Calculated properties

Crystal & System & Functional & Remark & Harmonic wavenumber [cm-1] & Harmonic wavenumber with D in place of H [cm-1] \\
\hline
SiO2(101) (α-cristobalite, 4.9 single silanols/nm²) & band of the symmetric Si-C stretch of CH3 bonded to Si (mixed with the symmetric Si-O stretch of O bonded to two Si; one mode per cell) at the reacting site before the step O-SiMe3* + AlMe3 → O-AlMe2* + SiMe4 (earlier: SiMe3(NMe2) binds at O-H and loses NMe2 as HNMe2), A_cell = 1.6 nm² & r2SCAN+rVV10 & such values missed their lab check in r2SCAN+rVV10; less sure, as it couples to atoms that were held & 600 & 545 \\